Simulation summary

Ga2NiRh3 in P-3m1 by DFT-HSE06 → calculated band gap E_g 0.00 eV
phi-In2Ag in I4/mcm, Pd-for-In substitution (Pd(In)), 1 in 16 by r²SCAN+rVV10 → DOS near E_F (about ±0.4 eV) 0.369 states/eV per atom